Calculated properties

formula	space group	case	theory	remark	result
Au₂Pd₅V	I4/mmm, No. 139	(1 0 0) slab, 5.9 Å film	PET-OMat-S (machine-learned potential)	-	surface energy 1.48 J/m^2
Nb₄B₂SnS	P-6m2, No. 187	(11-20) slab, 8.2 Å film	MS-B86bl	doubtful: it includes the strain energy of another functional's geometry	surface energy 2.46 J/m^2
Au₆Ba₂Ge₃	P-62m, No. 189	(10-10) slab, 20.5 Å film	r2SCAN meta-GGA	-	avg. NN distance rNN 2.690 Å; separation of the film's two opposite outermost atomic planes 18.55 Å; shortest interatomic contact 2.516 Å
NiAs-type TiSe	-	(11-20) slab, 5.0 Å film	r2SCAN+SOC	doubtful: it includes the strain energy of another functional's geometry	surface energy 0.93 J/m^2
SnCdBeSiP₄	I-4, No. 82	-	PBEsol+D3	-	average volume per atom 20.0 A^3/atom
MgCdO2	Pmmn	(010) surface, 9.0 Å film	HSEsol	-	calculated electronic band gap 2.69 eV
SnAg₂PdMg₄	R-3m, No. 166	-	r2SCAN+rVV10	-	mean density of states in a window of roughly ±0.4 eV centred on EF 0.263 states/eV per atom
Ca6SeTe2S3	C2	-	DFT (PBEsol)	-	bulk modulus B 51 GPa
NiZr₂GeSi	C2/m, No. 12	-	DFT (PBEsol)	-	calculated electronic band gap 0.00 eV
YGe₂NbO₈	I-4m2, No. 119	Fe on the Ge site (FeGe) (site 1 of 2), 1 in 6	DFT (PBEsol)	doubtful	net μ_spin per cell 4 μB
Cd2InAl3O8	Cm	Au substituting for Cd (site 2 of 2), 1 in 4	r2SCAN+D3(BJ)	-	net μ_spin per cell 1 μB; maximum site-projected spin moment 0.315 μB
AuRb₂Br₄	P4/mmm, No. 123	-	vdW-DF3-opt1	-	average volume per atom 35.2 A^3/atom
Mo₈W₂Nb	C2/m, No. 12	(1 0 0) slab, 16.8 Å film	BLYP	doubtful: it includes the strain energy of another functional's geometry	surface energy 2.85 J/m^2
Pd₃Cu₃TiY	Pm, No. 6	-	SevenNet-l3i5 (machine-learned potential)	-	polycrystalline shear modulus in the Voigt-Reuss-Hill approximation 29.79 GPa; aggregate Young's modulus Y (VRH) 82.58 GPa; ω_max(Γ) of the simulation cell 204.6 1/cm; Poisson's ratio from the Hill-averaged bulk and shear moduli 0.386; speed of sound (longitudinal, polycrystalline) 4.330 km/s; aggregate shear-wave velocity VS 1.866 km/s
Ni₅Ir₃Si₈	Cm, No. 8	Pd on the Ir site (PdIr) (6-fold site), 1 in 6	HSE06 hybrid DFT	-	substitutional energy 0.78 eV
Al₄Mo	Cm, No. 8	Bi on the Mo site (BiMo) (11-fold site), 1 in 6	HSE06 hybrid DFT	-	mean density of states in a window of roughly ±0.4 eV centred on EF 0.216 states/eV per atom
AlCu₂Ni	P4/mmm, No. 123	Zn on the Al site (ZnAl), 12.5% Zn	r2SCAN meta-GGA	-	lattice parameter a 3.536 Å; unit cell dimension c 3.712 Å; average bond length at the dopant site (12 nearest neighbors) 2.547 Å; relative variation of the volume per atom -0.153 %
Ni₂Ge	P6₃/mmc, No. 194	Sb on the Ge site (SbGe), 1 in 12	SCAN	-	mean density of states in a window of roughly ±0.4 eV centred on EF 0.561 states/eV per atom
AgNCO	P2₁/m, No. 11	Ge on the N site (GeN), 1 in 8	DFT-LDA	-	calculated maximum bandgap in the neighbourhood of the Fermi energy 1.465 eV; calculated energy gap between occupied and unoccupied states 0.266 eV
Rh₃Y₂Si	R-3m, No. 166	neutral Y-site vacancy (VY), 24-atom cell	r2SCAN+D3(BJ)	-	mean density of states in a window of roughly ±0.4 eV centred on EF 0.503 states/eV per atom
NbTaSc₂Ge₂	P-4m2, No. 115	(0 0 1) slab, 7.4 Å film	r2SCAN meta-GGA	doubtful	mean density of states in a window of roughly ±0.2 eV centred on EF 0.900 states/eV per atom
HgP₂	P4₃2₁2, No. 96	(0 0 1) slab, 9.8 Å film	HSE06 hybrid DFT	-	avg. NN distance rNN 2.281 Å; separation of the film's two opposite outermost atomic planes 7.668 Å; shortest interatomic contact 2.172 Å
Ni₂UP₂	I4/mmm, No. 139	(1 0 0) slab, 3.7 Å film	DFT-LDA	-	surface energy 2.05 J/m^2
WIr3Co2	-	(110) film, about 8 Å thick (on the ordered crystal's own axes), with Ni for the outermost Co	HISS	-	calculated electronic band gap 0.00 eV